Calculated properties

Formula & Case & Theory & Remark & Solute segregation energy, referenced to a substitutional site in bulk CuAl₂ (negative values favour segregation) [eV] \\
\hline
Si occupying Al sites at the (211) twin boundary of θ-CuAl₂ & substitutional at an Al site 3.0 Å from the GB plane, one solute per 0.74 nm² & r²SCAN & not checked against measurements & 0.02 \\